DFT results

PET-MAD-S 1.6 (machine-learned potential) predicts that Hf2Te2H3F (space group Fmmm) (remark: doubtful: the cell and its end members may not have kept one structure) has a formation energy referenced to the P4/mmm phases of HfTeF<sub>2</sub> and HfTeH<sub>2</sub> of 24.89 meV atom⁻¹.
PET-MAD-S 1.6 (machine-learned potential) gives HfTeHF (space group Pmmm) a formation energy referenced to the P4/mmm phases of HfTeF<sub>2</sub> and HfTeH<sub>2</sub> of 20.98 meV atom⁻¹.